{"compound": "dilute solid solution of tin in copper held at 190 °C and +0.7 GPa", "method": "VASP (PBE)", "remark": "positive pressure is hydrostatic tension", "binding energy of the solute–vacancy pair [eV]": 0.385, "barrier height of the exchange jump [eV]": 0.372, "activation energy for solute diffusion [eV]": 1.47, "base-10 logarithm of the solute diffusivity D in cm²/s": -18.05}
{"compound": "dilute solid solution of antimony in silver held at 310 °C and +0.6 GPa", "method": "DFT (PBEsol)", "remark": "positive pressure is hydrostatic tension", "binding energy of the solute–vacancy pair [eV]": 0.219, "barrier height of the exchange jump [eV]": 0.503, "solute relaxation volume (ΔV_rel) [Å^3]": 6.74}
{"compound": "dilute solid solution of antimony in copper held at 330 °C and −1.5 GPa", "method": "DFT (PBEsol)", "remark": "positive pressure is hydrostatic tension", "binding energy of the solute–vacancy pair [eV]": 0.483, "barrier height of the exchange jump [eV]": 0.459}
{"compound": "dilute solid solution of lead in iridium held at 745 °C and −0.3 GPa", "method": "DFT (PBEsol)", "remark": "positive pressure is hydrostatic tension", "binding energy of the solute–vacancy pair [eV]": 0.809, "solute relaxation volume (ΔV_rel) [Å^3]": 7.14, "ν0 [THz]": 1.91}
{"compound": "dilute solid solution of thallium in copper held at 100 °C and −0.8 GPa", "method": "Our DFT code (LDA)", "remark": "positive pressure is hydrostatic tension", "binding energy of the solute–vacancy pair [eV]": 0.486, "barrier height of the exchange jump [eV]": 0.318, "solute relaxation volume (ΔV_rel) [Å^3]": 11.8, "base-10 logarithm of the solute diffusivity D in cm²/s": -25.97}
{"compound": "dilute solid solution of bismuth in silver held at 350 °C and +0.4 GPa", "method": "DFT (PBEsol)", "remark": "positive pressure is hydrostatic tension", "binding energy of the solute–vacancy pair [eV]": 0.265, "solute relaxation volume (ΔV_rel) [Å^3]": 11.1, "ν0 [THz]": 1.87}
{"compound": "solute Hf in host Rh (T = 740 °C)", "method": "DFT (PBEsol)", "binding energy of the solute–vacancy pair [eV]": 0.128, "barrier height of the exchange jump [eV]": 1.03, "solute relaxation volume (ΔV_rel) [Å^3]": 5.49}